monoclinic SrSnHgO2Br2 (Cm), on the lattice of SrSnHgO2Cl2 by r2SCAN -> minimum optical phonon frequency ω_min at the Γ point (imaginary modes negative) 58.54 cm⁻¹, average high-frequency dielectric constant 4.883, static refractive index n(0) averaged over directions 2.210
tetragonal FeCo4Ge3 (P4/mmm) by PBEsol+SOC -> magnetic moment 0.8 Bohr magnetons per atom
monoclinic RbCs4F5 (C2/m) by r2SCAN+rVV10 -> electron band mass 0.42 m_0
tetragonal Pd2RhAl (P4/mmm) by HSE06 -> D(E) averaged from about 0.2 eV below to about 0.2 eV above E_F 0.692 states/eV per atom, mean Fermi velocity ⟨v_F⟩ 4.876 10⁵ m/s, G_H 63.98 GPa, Hill Young's modulus E_H 173.3 GPa, elastic stiffness constant C11 242.0 GPa, elastic stiffness constant C12 183.7 GPa
Ca5Se4Te (I4/m) by WC -> Debye temperature from elastic wave velocities 313.6 K
tetragonal Sr2SbBr (I41/amd) by optB88-vdW -> incompressibility 28 GPa
orthorhombic Zr3TiPb2O4 (Amm2) by PBEsol (remark: doubtful) -> G_H 49.40 GPa, Hill Young's modulus E_H 128.5 GPa, highest Γ-point phonon frequency of the simulation cell 578.4 cm⁻¹, ΔH_mix relative to Zr2PbO2 (I4/mmm) and Ti2PbO2 (I4/mmm) 9.956 meV atom⁻¹, ν_VRH 0.300, aggregate compressional wave velocity V_P 4.506 km/s
orthorhombic SrHfO3 (Cmcm) by MACE-MPA-0 (machine-learned potential) -> minimum optical phonon frequency ω_min at the Γ point (imaginary modes negative) 59.85 cm⁻¹
cubic ZrS2 (Fd-3m) by r2SCAN -> V/N 24 Å³ per atom
rhombohedral Ba2TlIO6 (R-3) by evGW0@PBEsol -> theoretical E_g 3.9 eV
InGa2N2As (Imm2) by r2SCAN (remark: without LO-TO splitting) -> maximum zone-center phonon frequency (no LO-TO splitting) 543 cm⁻¹
CoPS (P213) by r2SCAN+rVV10 -> V/N 13 Å³ per atom
rhombohedral Mg2Cd5STe6 (R3m), +2.4% biaxial strain in the (0001) plane by r2SCAN+SOC -> theoretical smallest direct gap 0.711 eV
monoclinic Cs3RbLi2P2 (Pm), -3% uniaxial strain along [100] by PBEsol -> minimum optical phonon frequency ω_min at the Γ point (imaginary modes negative) 38.86 cm⁻¹
TaPdTe3S (P3m1) by r2SCAN+D3(BJ) -> formation energy from the elements -0.3 eV atom⁻¹
tetragonal Co2HfGe2 (I4/mmm) by PBEsol+DMFT -> largest persistent d-electron local moment in the paramagnet 0.189 Bohr magnetons, highest instantaneous on-site magnetic moment of the d electrons 1.385 Bohr magnetons, quasiparticle mass renormalization 1.326